AlInPSb (#26) was studied in PET-OMAD-S (machine-learned potential), where its elastic Debye temperature equals 265.9 K.
Fe3Co2 (C2/c) was studied in DFT-PBEsol, where its elastic Debye temperature equals 642.3 K.